DFT results

We ran scalar-relativistic ωB97M-V on an isolated Co⁰–Rh⁰ atom pair (lowest-lying state found, classical elastic scattering, repulsive part of the interaction, vs. relative kinetic energy) (remark: not checked against measurements) and found that its transport cross section at 100 eV is 3.74 Å², its transport cross section at 300 eV is 2.41 Å², its transport cross section at 1000 eV is 1.37 Å² and its transport cross section at 3000 eV is 0.749 Å².

When an O atom (neighbours Zn at 1.87 Å (which has 4 O), Zn at 1.87 Å (3 O), In at 2.05 Å (5 O); 2.54 Å from the defect) at an O vacancy (charge +2; the missing O was bonded to 1 In, 1 Ga and 1 Zn; nearest metals In at 2.1 Å, Zn at 2.2 Å, Ga at 2.4 Å, Zn at 2.9 Å and Zn at 3.0 Å) in amorphous InGaZnO₄ is calculated with HSE06 ΔSCF on r²SCAN geometries (remark: not checked against measurements; a learned potential made the glass; without the cell's charged background, about 0.2 eV higher per unit of positive charge), the O 1s core-level binding energy shift relative to the O average in the defect-free film is -0.32 eV.

We ran r²SCAN on r²SCAN+rVV10 geometries on a surface Si atom (bonded to 2 O and C, and to O of the adsorbate; 1.8 Å below the adsorbate-free surface's top heavy atom) beside reacted benzaldehyde (turned into C8H9O (with CH3 from the slab, on Si)) on amorphous SiO2 with 4.1 Si-CH3 per nm² (coverage 0.69 per nm²) (remark: one small patch, and a learned potential made the glass; other products may be lower) and found that its ground-state q_Bader(Si) is 3.12 e and its Bader charge on Si in the core-hole state, including the charge of the hole is 3.03 e.

When MoO((CH₃)₃CN)* decomposition to MoO* and (CH₃)₃CN* over Mo(110) is calculated with harmonic transition-state theory on RPBE//rev-vdW-DF2 (remark: no saddle, and the path may rise further), the log10 of the backward rate constant in site⁻¹ s⁻¹ at 300 °C and unit coverages is 9.6.